## CdPb3TeSSe2 (space group Amm2)
HSE06 results
theoretical band gap: 0.00 eV